formula  space group  case  method  remark  result
cubic Y2O3  Ia-3  Ca on Y's site next to Hf on Y's site, charge 0, on the Y site with 6 O at 2.25 to 2.33 Å and the Y site with 6 O at 2.28 Å, atom: Ca with 6 O at 2.35 to 2.46 Å, part of the defect  HSE06 ΔSCF on r2SCAN geometries  such values missed their lab check, which had only other elements  Ca 2p binding energy minus that of calcium substituting for yttrium in charge state -1 0.38 eV
m-zirconium oxide  -  calcium-for-zirconium substitution neighboring a hafnium-for-zirconium substitution, charge -2, atom: Ca with 7 O at 2.21 to 2.41 Å, part of the defect  HSE06 ΔSCF on r2SCAN geometries  such values missed their lab check, which had only other elements  Ca 2p binding energy minus that of calcium substituting for zirconium in charge state -2 0.02 eV